Task: estimate the DFT-HSE06 result for Sn2Pb3S3Se2 (space group R-3m) (remark: doubtful).
Answer: electron band mass 0.12 m_0